Simulation summary

When Cs3KNa2As2 in C2/m is calculated with PBEsol (remark: doubtful: the cell and its end members may not have kept one structure), the excess enthalpy over a mechanical mixture of R-3m Cs3Na3As2 and R-3m Cs3K3As2 is -9.894 meV per atom.